NbSeI2, ultrathin sheet by PBEsol -> thickness t measured between outermost atomic centres 4.471 Å, a 5.047 Å, lattice parameter b 7.486 Å, mean bond length between the Se site and its 2 nearest neighbours 2.527 Å